Simulation summary

We ran r2SCAN+rVV10 on an unsupported (-111) nanosheet comprising 8 cationic layers of m-HfO2 (P21/c) (F substituted for O at 2 F per O, 4 O replaced per 44 Å² on each face) (remark: not checked against measurements) and found that its surface stress along the cell's 6.69 Å edge (positive if tensile) is 0.03 N/m, its surface stress perpendicular to the cell's 6.69 Å edge (positive if tensile) is -1.01 N/m and its magnitude of the shear surface stress along the cell's 6.69 Å edge is 0.70 N/m.